| crystal | symmetry | system | functional | remark | formation energy [eV] |
|---|---|---|---|---|---|
| AuGaSe2 | Cc | neutral Au vacancy, 32-atom cell, from the pure elements | DFT-PBEsol | - | 0.7 |
| ordered Ga₀.₂₅Al₀.₇₅P₀.₇₅As₀.₂₅ | #38 | neutral P on the Ga site (PGa), 32-atom simulation cell, with respect to the elemental phases | DFT-PBEsol | - | 2.4 |
| Pt₄Cu₂Al₉ | #156 | neutral vacant Pt site (VPt) (site 1 of 4), 45-atom simulation cell, with respect to the elemental phases | MACE-MPA-0 (machine-learned potential) | - | 3.1 |
| LaPdGaN | #129 | neutral vacant La site (VLa), 32-atom simulation cell, with respect to the elemental phases | r2SCAN+SOC | - | 4.4 |
| LaPdBi2 | C2/m | neutral La interstitial, 32-atom cell, from the pure elements | WC | doubtful: it includes the strain energy of another functional's geometry | 0.7 |
| Zr₂Cu₂Zn | #127 | neutral vacant Zn site (VZn), 30-atom simulation cell, with respect to the elemental phases | r2SCAN+SOC | doubtful: it includes the strain energy of another functional's geometry | 2.7 |
| ordered Ga₀.₂₅Al₀.₇₅P₀.₅As₀.₅ | #160 | neutral Cu in an interstitial position (Cuᵢ), 32-atom simulation cell, with respect to the elemental phases | DFT-HSE06 | doubtful: it includes the strain energy of another functional's geometry | 2.1 |
| CuGe₂P₃ | #9 | neutral vacant P site (VP) (site 1 of 3), 36-atom simulation cell, with respect to the elemental phases | DFT-HSE06 | doubtful: it includes the strain energy of another functional's geometry | 1.5 |
| Cs₂SrCdCl₆ | #225 | neutral native Sr interstitial (Srᵢ), 30-atom simulation cell, with respect to the elemental phases | DFT-r2SCAN | - | 2.3 |
| RhCu | #141 | neutral Rh on the Cu site (RhCu), Cu-rich limit, 32-atom supercell | DFT-PBEsol | - | -0.3 |
| ordered Hg₀.₅Zn₀.₅S | #6 | neutral Zn on the Hg site (ZnHg) (site 3 of 3), 24-atom simulation cell, with respect to the elemental phases | DFT-r2SCAN | - | -1.6 |
| Y₈Ge₃SbTe₄ | #166 | neutral Te on the Ge site (TeGe), 32-atom simulation cell, with respect to the elemental phases | DFT (LDA) | doubtful: it includes the strain energy of another functional's geometry | -1.3 |
| ordered Hf₀.₅Ti₀.₅FeIrGa | #115 | neutral vacant Ti site (VTi), 32-atom simulation cell, with respect to the elemental phases | DFT-r2SCAN | doubtful | 2.8 |
| In5Al2As6Sb | Cm | neutral H interstitial, 28-atom cell, from the pure elements | DFT (LDA) | doubtful: it includes the strain energy of another functional's geometry | 1.2 |
| InGa3Al3Sb7 | Imm2 | neutral Ga vacancy (site 3 of 3), 28-atom cell, from the pure elements | PET-OMAD-S (machine-learned potential) | - | 2.4 |
| LuAlSi | Cmcm | neutral Al vacancy, 36-atom cell, from the pure elements | DFT-HSE06 | doubtful: it includes the strain energy of another functional's geometry | 1.7 |